Q: What does r2SCAN ΔSCF on r2SCAN+rVV10 geometries give for a Ti atom (in C2H7O3Ti; bonded to 3 O, and to 2 O of the surface) of the adsorbed product of the step O-Ti(OMe)3* + H2O → O-Ti(OH)(OMe)2* + MeOH (earlier: Ti(OMe)4 monomer binds at O-H and loses OMe as MeOH) on anatase TiO2(001) hydroxylated to 4.7 terminal OH groups/nm² (coverage 0.78 per nm²) (remark: not checked against measurements; the real surface's full reconstruction is left out; the product may have lower forms; less sure for a transition metal in a compound)?
A: The core-level Ti 2p3/2 binding-energy shift (relative to Ti bonded to 4 O in gaseous Ti(OMe)4) is 0.44 eV, the initial-state part of the Ti 2p3/2 shift (relative to Ti bonded to 4 O in gaseous Ti(OMe)4) is 1.65 eV and the final-state (screening) part of the Ti 2p3/2 shift (relative to Ti bonded to 4 O in gaseous Ti(OMe)4) is -1.21 eV.